{"compound": "tetragonal YSi2(001)/perovskite PrScO3(101)", "method": "r²SCAN+rVV10", "smallest cross-interface atomic separation [Å]": 1.66, "interface dipole potential step ΔV [eV]": 2.05}
{"compound": "amorphous SiO2/largely crystalline HfO2 with an oxide layer of 75% Tm and 25% C", "method": "r²SCAN with HSE06's opening", "remark": "a learned potential made the glass; 4f levels left out", "computed slab bandgap [eV]": 4.834}
{"compound": "Si0.34375Ge0.65625/Si0.5Ge0.5, (110) orientation, at the in-plane lattice constant of Ge", "method": "HSE06 with spin–orbit coupling", "CBO (Si0.5Ge0.5 − Si0.34375Ge0.65625) [eV]": -0.102, "VBO (Si0.34375Ge0.65625 − Si0.5Ge0.5) [eV]": 0.093, "computed band gap Eg of Si0.34375Ge0.65625 [eV]": 0.902, "computed band gap Eg of Si0.5Ge0.5 [eV]": 0.893}
{"compound": "SrTiO3/AgTaO3 on AgTaO3(001)", "method": "a dielectric-dependent hybrid with spin–orbit coupling", "remark": "this method failed a lab check: barrier for electrons", "CBO (AgTaO3 − SrTiO3) [eV]": 0.158}
{"compound": "Al(111)/Hf-terminated SrHfO3(101)", "method": "r²SCAN+rVV10 with HSE06 band edges", "Schottky barrier height for electrons [eV]": 1.84}
{"compound": "YScO3/KTa0.75Sb0.25O3, (001) orientation, at the in-plane lattice constant of LaAl0.5Sc0.5O3", "method": "a dielectric-dependent hybrid with spin–orbit coupling", "VBO (YScO3 − KTa0.75Sb0.25O3) [eV]": 0.455, "computed band gap Eg of YScO3 [eV]": 6.778, "computed band gap Eg of KTa0.75Sb0.25O3 [eV]": 4.253}
{"compound": "Y(0001)/MoN(10−11)", "method": "r²SCAN+rVV10", "remark": "this method failed its lab check", "ideal work of separation [J/m^2]": 3.62, "work of adhesion (limited to the metal's work of cohesion) [J/m^2]": 2.42, "Young–Dupré contact angle [°]": 0}
{"compound": "hexagonal PbI2(0001) [4H polytype]/rhombohedral LaAlO3(01-12)", "method": "r²SCAN+rVV10", "smallest cross-interface atomic separation [Å]": 2.88}
{"compound": "Im-3m Ta(110) on Pnnm FeP2(010)", "method": "r²SCAN+rVV10", "remark": "this method failed a lab check: work of separation", "ideal work of separation [J/m^2]": 3.84}
{"compound": "cubic SrTiO3(110)/rhombohedral BiFeO3(11-20) heterojunction", "method": "r²SCAN+rVV10 with HSE06 band edges", "VBO (SrTiO3 − BiFeO3) [eV]": -0.36, "CBO (SrTiO3 − BiFeO3) [eV]": -0.40, "measured": "the interface of SrTiO3 with BiFeO3: valence band offset = 1 eV (BiFeO3's edge is the higher)"}
{"compound": "cubic BN(110)/cubic NiAl(110)", "method": "r²SCAN+rVV10", "remark": "this method missed its lab check", "out-of-plane static dielectric constant of the film material (bulk value)": 6.94, "ion-clamped dielectric constant of the film's bulk crystal perpendicular to the film plane": 4.47}
{"compound": "Fd-3m Si(100) on I-43m Li3NbO4(100)", "method": "r²SCAN+rVV10 with HSE06 band edges", "VBO (Si − Li3NbO4) [eV]": 4.19, "CBO (Si − Li3NbO4) [eV]": -0.18}
{"compound": "Pnma YScO3(100) on Fm-3m PbSe(110)", "method": "r²SCAN+rVV10", "ideal work of separation [J/m^2]": 0.77, "smallest cross-interface atomic separation [Å]": 2.37, "interface dipole potential step ΔV [eV]": -0.14}
{"compound": "hexagonal VB2(10-11)/hexagonal WC(10-11)", "method": "r²SCAN+rVV10", "ideal work of separation [J/m^2]": 6.22, "smallest cross-interface atomic separation [Å]": 2.22, "work function of VB2 minus that of WC [eV]": 0.55}
{"compound": "Cd0.5Mg0.5Te/MgTe, (001) orientation, at the in-plane lattice constant of Cd0.125Mg0.875Te", "method": "HSE06 with spin–orbit coupling", "CBO (MgTe − Cd0.5Mg0.5Te) [eV]": 0.542, "VBO (Cd0.5Mg0.5Te − MgTe) [eV]": 0.367, "computed band gap Eg of Cd0.5Mg0.5Te [eV]": 2.085, "computed band gap Eg of MgTe [eV]": 2.995}
{"compound": "bcc Mo(111)/trigonal Mg4Ta2O9(0001)", "method": "r²SCAN+rVV10", "remark": "this method failed a lab check: work of separation", "ideal work of separation [J/m^2]": 1.41}
{"compound": "R-3m Bi4Se3(0001) on P-6m2 NbN(10-11)", "method": "r²SCAN+rVV10", "ideal work of separation [J/m^2]": 2.68, "smallest cross-interface atomic separation [Å]": 2.60, "work function of Bi4Se3 minus that of NbN [eV]": 1.77}
{"compound": "SnSe2 on Bi2Te2S", "method": "r²SCAN+rVV10 with HSE06 band edges", "remark": "this method failed a lab check: barrier for holes", "VBO (Bi2Te2S − SnSe2) [eV]": 0.781}
{"compound": "P6/mmm ZrB2(0001) on 6H SiC(0001)B", "method": "r²SCAN+rVV10 with HSE06 band edges", "remark": "this method failed a lab check: a barrier's change between two metals on one substrate", "Schottky barrier height for electrons [eV]": 0.54, "Schottky barrier height for holes [eV]": 2.38}
{"compound": "La0.5Y0.5ScO3/LaScO3 on KTaO3(001)", "method": "a dielectric-dependent hybrid with spin–orbit coupling", "VBO (La0.5Y0.5ScO3 − LaScO3) [eV]": -0.030, "computed band gap Eg of La0.5Y0.5ScO3 [eV]": 6.321, "computed band gap Eg of LaScO3 [eV]": 6.200}
{"compound": "P63/mcm Zr5Si3(0001) on P63mc ZnS(0001)A [4H polytype]", "method": "r²SCAN+rVV10 with HSE06 band edges", "remark": "this method failed a lab check: a barrier's change between two metals on one substrate", "Schottky barrier height for electrons [eV]": 1.06, "Schottky barrier height for holes [eV]": 2.38}
{"compound": "substitutional Pt on the Au site at the Au(001)/GaAs(001) interface", "system": "1.56×10¹⁴ cm⁻²", "method": "DFT-HSE06", "remark": "an idealized interface; the same calculation in r2SCAN failed its lab check on Si and Ge", "energy change on moving the impurity from bulk gold to the interface [eV]": -0.41}
{"compound": "orthorhombic LiC(011)/cubic RuGe(100) heterojunction", "method": "r²SCAN+rVV10 with HSE06 band edges", "VBO (LiC − RuGe) [eV]": -2.96, "CBO (LiC − RuGe) [eV]": 1.14}
{"compound": "orthorhombic AlGaN2(010)/cubic TiN(100)", "method": "r²SCAN+rVV10", "remark": "an idealized interface; this method failed its lab check", "inverse areal capacitance of the interface with ions free to relax [m²/F]": -1.7, "extra SiO₂-equivalent thickness with electronic and lattice screening [Å]": -0.6}
{"compound": "monoclinic PbTi3O7(001)/orthorhombic AgCuS(001)", "method": "r²SCAN+rVV10", "ideal work of separation [J/m^2]": 0.84, "smallest cross-interface atomic separation [Å]": 1.99}
{"compound": "Ta(110)/AlF3(11−20)", "method": "r²SCAN+rVV10", "interface spacing [Å]": 2.17}
{"compound": "orthorhombic HfTe5(010)/TaN(10-10) [P-62m]", "method": "r²SCAN+rVV10", "ideal work of separation [J/m^2]": 1.28, "smallest cross-interface atomic separation [Å]": 2.74, "work function of HfTe5 minus that of TaN [eV]": -0.20}
{"compound": "tetragonal Zr2Si(101)/hexagonal Pt2B(0001)", "method": "r²SCAN+rVV10", "ideal work of separation [J/m^2]": 4.20, "smallest cross-interface atomic separation [Å]": 2.39, "work function of Zr2Si minus that of Pt2B [eV]": -2.09}
{"compound": "Ag(001)/Ta2Si(101)", "method": "r²SCAN+rVV10", "ideal work of separation [J/m^2]": 2.49, "work of adhesion (limited to the metal's work of cohesion) [J/m^2]": 2.49, "Young–Dupré contact angle [°]": 23, "interface spacing [Å]": 2.01}
{"compound": "cubic GaP(110)/cubic ZnSe(110) heterojunction", "method": "r²SCAN+rVV10 with dielectric-dependent hybrid r²SCAN band edges", "VBO (GaP − ZnSe) [eV]": 0.57}
{"compound": "In0.375Al0.625P/Zn0.5625Mg0.4375S0.75Se0.25 on GaAs0.3125P0.6875(110)", "method": "HSE06 with spin–orbit coupling", "VBO (In0.375Al0.625P − Zn0.5625Mg0.4375S0.75Se0.25) [eV]": 1.117, "computed band gap Eg of In0.375Al0.625P [eV]": 1.909, "computed band gap Eg of Zn0.5625Mg0.4375S0.75Se0.25 [eV]": 3.396}
{"compound": "Ni_Pt at the PtSi(001)/Si(001) interface", "system": "0.84×10¹⁴ cm⁻²", "method": "DFT-HSE06", "remark": "another sort of site lies lower; an idealized interface; the same calculation in r2SCAN failed its lab check", "dopant energy at the interface relative to that in bulk PtSi [eV]": -0.06, "ΔΦBn (doped − undoped) [eV]": -0.01}